When an isolated Zn adatom on Ir(111) is calculated with transition-state theory on RPBE with r2SCAN+rVV10's prefactor (remark: the same calculation in r2SCAN+rVV10 missed its lab check on barriers; only a scale, as the barrier is under 3 kT), the hopping rate per path in the easiest direction at 250 °C is 2.2e+11 s⁻¹ and the hopping rate per path in the easiest direction at 400 °C is 3.6e+11 s⁻¹. We ran transition-state theory on r2SCAN+rVV10 on an isolated O adatom on Nb(100) (remark: this method missed its lab check on barriers) and found that its hopping rate per path in the easiest direction at 25 °C is 29 s⁻¹, its hopping rate per path in the easiest direction at 100 °C is 5500 s⁻¹, its hopping rate per path in the easiest direction at 250 °C is 2.1e+06 s⁻¹ and its hopping rate per path in the easiest direction at 400 °C is 5.7e+07 s⁻¹. When a single Cu atom adsorbed on monolayer 1T-ZrS2 is calculated with transition-state theory on r2SCAN+rVV10 (remark: this method missed its lab check on barriers; may depend on the cell and k-mesh), the hopping rate per path in the easiest direction at 25 °C is 430 s⁻¹, the hopping rate per path in the easiest direction at 100 °C is 42000 s⁻¹, the hopping rate per path in the easiest direction at 250 °C is 7.8e+06 s⁻¹ and the hopping rate per path in the easiest direction at 400 °C is 1.4e+08 s⁻¹. We ran transition-state theory on rev-vdW-DF2 with r2SCAN+rVV10's prefactor on a single fluorine adatom on a bare InP(110) surface (remark: the same calculation in r2SCAN+rVV10 missed its lab check on barriers; the prefactor is assumed, and may be tenfold off) and found that its hopping rate per path in the easiest direction at 25 °C is 1.2e+09 s⁻¹, its hopping rate per path in the easiest direction at 100 °C is 5.8e+09 s⁻¹, its hopping rate per path in the easiest direction at 250 °C is 3.5e+10 s⁻¹ and its hopping rate per path in the easiest direction at 400 °C is 9.5e+10 s⁻¹.